Computed values

| compound | symmetry | system | theory | remark | result |
|---|---|---|---|---|---|
| diamond cubic Si | Fd-3m | Se on Si's site next to interstitial H, charge 0, spin 1/2, about C3v symmetry, nucleus: Si with 4 Si at 2.35 to 2.36 Å, 3.86 Å from the atom with the most spin, mean of 3 alike | HSE | the cell is far too small for this state; the isotropic part lacks core polarization | ²⁹Si principal hyperfine coupling constant (smallest in magnitude) -19.9 MHz; ²⁹Si principal hyperfine coupling constant (intermediate in magnitude) -20.2 MHz; silicon-29 hyperfine interaction along the principal axis of strongest coupling -22.0 MHz |
| Mg segregated to the coincidence interface between Cu(001) and TiN(001) | - | one impurity atom per 0.83 nm², near-coincidence match of 13:9 surface cells, in-plane rotation 33.7°, misfit accommodated by straining TiN 1.5% and 1.5% | RPBE | the same calculation in r2SCAN missed its lab check; an idealized interface, with no sites tried inside the TiN | Rice-Wang ΔW_sep per solute, solute retained on the cleaved TiN surface (< 0 embrittling) 1.84 eV |
| bare Ta(110) surface | - | C atom (in C6H18N3Si; bonded to 3 H and N; 5.1 Å above the adsorbate-free surface's top heavy atom; one of 5 alike) of reacted SiH(NMe2)3 (split into C6H18N3Si (on Ta) and H (on Ta)), adsorption density 0.81 nm⁻² | r2SCAN on r2SCAN+rVV10 geometries | other products may be lower; the hole is probably overscreened in this small cell; a charge-transfer final state, so the main line may lie higher | atoms-in-molecules (AIM) charge on C with the core vacancy present and its charge counted -0.77 e; core-hole-induced increase in the adsorbate's Bader electron count (overestimates CT) 0.58 |
| hydroxylated (1-102) surface of α-Al2O3 at OH coverages of 4.1 nm⁻² (terminal) and 4.1 nm⁻² (bridging) | - | band of the symmetric C-H stretch of CH3 bonded to Si (3 modes per cell) at the reacting site after the step O-H* + SiMe3(NMe2) → O-SiMe3* + HNMe2, slab model with a cell area of 1.2 nm² | r2SCAN+rVV10 | such values missed their lab check in r2SCAN+rVV10; the product may have lower forms | minimum harmonic wavenumber among the band's modes 2968 1/cm; position of the band's highest-lying mode in the harmonic approximation 3002 1/cm |